Computed values

At the r2SCAN level, a (0 0 1)-oriented surface of Pt2Cu (I4/mmm, tetragonal) (film thickness 22.3 Å) shows a density of states within about 0.2 eV of the Fermi level of 1.222 states/eV per atom.

According to r2SCAN, NbV2Ir5 (Amm2, orthorhombic) has a volume of 14 Å³/atom.